Calculated properties

HSEsol run on CsBaCaH3S (P4/nmm, tetragonal) finished: computed energy gap = 3.6 eV
DD-r2SCANH with spin-orbit coupling run on InAsO4 (Pbcn) finished: computed energy gap = 4.8 eV
HSE06 run on Ag5InTe4 (P-42m, tetragonal) finished: computed energy gap = 0.0 eV
r2SCAN run on HfTaCuGeSi2S (P4/nmm) finished: computed energy gap = 0.0 eV